formula  symmetry  system  method  result
barium gold tin germanide Ba2Au3Sn4Ge  P-4m2  neutral barium vacancy defect, supercell size: 30 atoms  LDA  density of electronic states g(E) within roughly 0.4 eV on either side of the Fermi level 0.425 states/eV per atom
Hg2PoTe  P4/mmm  -  r²SCAN  density of electronic states g(E) within roughly 0.4 eV on either side of the Fermi level 0.528 states/eV per atom; enthalpy of mixing ΔH_mix from the Fm-3m end members HgPo and HgTe 5.245 meV atom⁻¹
Pt3S2Se3Te  Cm  neutral sulfur vacancy defect (site 2 of 2), supercell size: 27 atoms  r²SCAN  density of electronic states g(E) within roughly 0.4 eV on either side of the Fermi level 0.263 states/eV per atom
Nb2IrRh  P4/mmm  neutral Nb-on-Ir antisite, 32-atom cell  r²SCAN  density of electronic states g(E) within roughly 0.4 eV on either side of the Fermi level 0.725 states/eV per atom